First-principles data

| Compound | Space group | Method | Remark | Result |
|---|---|---|---|---|
| Ce<sub>2</sub>OsPt | Amm2, no. 38 | DFT (r2SCAN) | the magnetic order is undecided | magnetic moment 0.0 Bohr magnetons per atom |
| Li<sub>4</sub>P<sub>2</sub>O<sub>7</sub> | P-1, no. 2 | DFT (r2SCAN) | - | r2SCAN-BTE phonon thermal conductivity at 300 K, maximised over all directions 6.26 W/mK; mean free path above which phonons carry half of the heat at 300 K (Boltzmann transport, r²SCAN) 55.8 nm; Tr(κ<sub>L</sub>)/3 of the isotopically pure material at 300 K (BTE, r2SCAN functional) 5.76 W/mK; proportion of heat-carrying phonon scattering due to four-phonon interactions in an r2SCAN BTE calculation at 300 K 15 % |
| BaZr<sub>2</sub>SnO<sub>6</sub> | R3m, no. 160 | r²SCAN+rVV10 | - | magnetic moment 0.0 Bohr magnetons per atom |
| RbAlSi<sub>2</sub>O<sub>6</sub> | P2<sub>1</sub>, no. 4 | DFT (r2SCAN) | - | magnetic moment 0.0 Bohr magnetons per atom |